PBE+rVV10L gives HfZrTiN3 (Imm2) (remark: doubtful: it includes the strain energy of another functional's geometry) an E_f of -1.83 eV atom⁻¹. PBE predicts that thiospinel Ti2CuS4 has an E_f of -1.17 eV atom⁻¹. PBE predicts that ordered Si0.75Ge0.25O2 (C2, No. 5) (remark: doubtful: it includes the strain energy of another functional's geometry) has an E_f of -2.47 eV atom⁻¹. PET-MAD-S 1.6 (machine-learned potential) gives Al3InC3 (P-6m2, No. 187) an E_f of 0.20 eV atom⁻¹.